a-Ta2O5 functionalized with OH at 4.7 groups/nm², intact adsorbed MoO2Cl2, coverage = 0.79/nm2 by r²SCAN on r²SCAN+rVV10 geometries (remark: one small patch, and a learned potential made the glass; the surface is metastable, as it has a lower form) → vacuum level (VL) shift due to the adsorbate, referenced to the adsorbate-free surface 1.14 eV
interstitial hydrogen close to the interface between SiO2 and GaN(1-100), depth of 0.1 Å in amorphous SiO2 from interface 1, 1 O neighbor(s) in charge state +1, 1 Si neighbor(s) in charge state -1 by TASK (remark: one site in one model; a metastable level in HSE06; the H stays a proton, with its electrons on the stack's own atoms; its depth differs with its charge; the same calculation in HSE06 missed its lab check) → +1/0 CTL relative to the GaN VBM 2.98 eV
interstitial O near the a-HfO2/a-In2O3 interface, 1.7 Å into the amorphous HfO2 from interface 2, bonded to 2 In + 1 O at charge +2, bonded to 2 Hf + 1 In at charge -2, Fermi level at the VBM of amorphous In2O3, against O2 molecules by DFT-HSE06 (remark: one site in one model; not converged with the cell's size; its depth differs with its charge; not checked against measurements) → defect formation energy in charge state +2 -2.21 eV
rutile SnO2, hydrogen–indium complex (H_i–In_Sn), charge +1, spin 1/2, about C1 symmetry, nucleus: Sn with 6 O at 2.04 to 2.09 Å, 4.91 Å from the atom with the most spin by DD-PBE0 on HSE06 geometries → atomic spin population (Voronoi partitioning) 0.000 electrons